First-principles data

| crystal | symmetry | system | functional | remark | result |
|---|---|---|---|---|---|
| InSbTe3 | Cc, #9 | cell parameters taken from BiSbTe3 | PBE | - | mean nearest-neighbour distance 2.830 Å; average of the 6 shortest interatomic distances from the In site 3.300 Å |
| RbTaO3 | Amm2, #38 | cell parameters taken from KTaO3 | PBE | doubtful | mean nearest-neighbour distance 2.150 Å |
| HfSi5N8 | Pm | on the lattice of GeSi5N8 | PBE | - | mean nearest-neighbour distance 1.730 Å; average of the 4 shortest interatomic distances from the Hf site 1.947 Å |
| La2NiSi6 | Amm2, #38 | cell parameters taken from La2PtSi6 | PBEsol | - | mean nearest-neighbour distance 2.526 Å; average of the 5 shortest interatomic distances from the Ni site 2.340 Å |
| BiGaTe3 | - | two-dimensional crystal | PBE | - | mean nearest-neighbour distance 2.948 Å; thickness d from the bottommost to the topmost atom 7.192 Å; length of lattice vector a 4.225 Å; average of the 6 shortest interatomic distances from the Ga site 2.930 Å |
| MoP | P-6m2, #187 | under biaxial strain of -3% in the (10-10) plane, other dimensions fixed | PBE | - | mean nearest-neighbour distance 2.405 Å; minimum first-shell coordination distance d_min of Mo 2.405 Å; longest Mo–neighbour distance in the first coordination sphere 2.415 Å |
| SrCaGaTaO6 | I-4, #82 | under biaxial strain of +3.6% in the (001) plane, other dimensions fixed | r2SCAN | - | mean nearest-neighbour distance 2.116 Å; minimum first-shell coordination distance d_min of O 1.970 Å; longest O–neighbour distance in the first coordination sphere 2.069 Å |
| In2SeS | R3m, #160 | [1-100]–[0001] shear strain: +2.25% | PBE+D3(BJ) | - | mean nearest-neighbour distance 2.597 Å; minimum first-shell coordination distance d_min of Se 2.638 Å; longest Se–neighbour distance in the first coordination sphere 2.642 Å |